BLi6N3 [R-3m] / HSE06 hybrid DFT / ΔHf: -0.60 eV per atom
CrF5NiO [Pc] / r2SCAN+U+rVV10 / magnetic moment per atom: 0.00 μB/atom
BiNaO2 [C2/c], gap: HSE06, wavelength: 589, thickness: 500 / PBE with spin-orbit coupling, by independent particles and with the shift to HSE06's gap, where absorption reaches 1 per μm / absorption onset (α = 1 μm⁻¹) with SOC: 2.31 eV
Cl3CuOTc [Pmmn] / r2SCAN+rVV10 / ΔHf: -0.99 eV per atom